r2SCAN meta-GGA predicts that P63mc ZnO containing 2.6×10²¹ cm⁻³ of Ti_Zn substitutional defects (6.25% of Zn sites) (periodic array of neutral dopants, at the undoped r2SCAN lattice, site symmetry m, no spin-orbit coupling) (remark: not checked against measurements; another form is close in energy, and other methods may prefer it) has a Ē_d,maj − E$_V$ of the lowest Ti d level in the CB of 2.68 eV, a low-energy edge of the first majority-spin titanium d level in the conduction band, referenced to the valence band top of 2.52 eV, a maximum energy of the lowest majority-spin Ti d-like conduction-band resonance above E$_{VBM}$ of 2.83 eV, an electron filling of the lowest-lying majority-spin titanium d level within the conduction band of 100 % and a Ti character of the lowest majority spin Ti d-derived conduction-band level of 82 %.